r2SCAN meta-GGA gives an O atom (bonded to 2 In and 2 Zn; 2.23 Å from the defect) at an O vacancy (charge +2; the missing O was bonded to 2 In and 2 Zn; nearest metals In at 2.0 Å, Zn at 2.5 Å, In at 2.6 Å, Zn at 3.1 Å and Zn at 3.3 Å) in a-InGaZnO₄ (low density, 5.53 g/cc) (remark: such values missed their lab check; a learned potential made the glass; includes a lasting rearrangement of the glass) a ¹⁷O quadrupole coupling constant (C_Q) of -2.44 MHz and a quadrupolar asymmetry parameter ηQ of 0.27.